First-principles data

Crystal, Symmetry, Method, ΔEf [eV atom⁻¹]
trigonal ordered BaI1.5Br0.5, P-3m1, r²SCAN, -2.19